compound	system	theory	remark	vertical level above valence band of monoclinic HfO2 (charge -1 to 0) [eV]	relaxation energy after the vertical transition (charge -1 to 0) [eV]	mass-weighted displacement ΔQ between the charge states (0/-1) [amu^½ Å]
hydrogen interstitial near the interface between monoclinic HfO2(001) and amorphous SiO2	amorphous SiO2 layer, 1.5 Å away from interface 1, bonded to 1 oxygen when the charge is +1, and to 1 hafnium and 1 silicon when it is -1	HSE06	one site in one model; a metastable level; the H stays a proton, with its electrons on the stack's own atoms; this method missed its lab check; includes rebonding	0.26	2.56	7.7